Computed values

r2SCAN meta-GGA gives monoclinic strontium magnesium disilicate (P2_1/c) an E above hull of 23 meV/atom, a cohesive energy of the solid of 6.10 eV atom⁻¹ and a crystallographic density Dx of 3.76 g/cm^3.